| compound | symmetry | system | method | remark | relaxed interlayer spacing (layers 1 and 2 from the top) [Å] | relaxed interlayer spacing (layers 2 and 3 from the top) [Å] | relaxed interlayer spacing (layers 3 and 4 from the top) [Å] |
|---|---|---|---|---|---|---|---|
| cubic cobalt monosilicide | #198 | free-standing (100) slab, 1.75 nm thick,, 32 atomic layers, both faces Co/Si-terminated and cut 0.87 Å above the next Co/Si layer, with 5.2 O atoms/nm² adsorbed in an ordered layer on the top face | r²SCAN | magnetic here, unlike the bulk, perhaps spuriously | 0.005 | 0.416 | 0.511 |